DFT results

1. Tb₂W₂Si₂C (#139): r²SCAN crystallographic density Dx 9.90 g cm⁻³, energy above the convex hull of competing phases 142 meV per atom, electronic density of states at the Fermi level N(EF) 0.49 per eV per atom
2. WIr3 (Pm-3m): GGA-PBE crystallographic density Dx 21.38 g cm⁻³, energy above the convex hull of competing phases 74 meV per atom, crystal binding energy relative to isolated atoms 7.88 eV atom⁻¹, electronic density of states at the Fermi level N(EF) 0.70 per eV per atom
3. Zn₃AsICl₂ (#6): r2SCAN+rVV10 crystallographic density Dx 4.19 g cm⁻³, energy above the convex hull of competing phases 15 meV per atom, crystal binding energy relative to isolated atoms 2.56 eV atom⁻¹
4. YOBr (#129): r²SCAN crystallographic density Dx 4.85 g cm⁻³, energy above the convex hull of competing phases -91 meV per atom, crystal binding energy relative to isolated atoms 6.00 eV atom⁻¹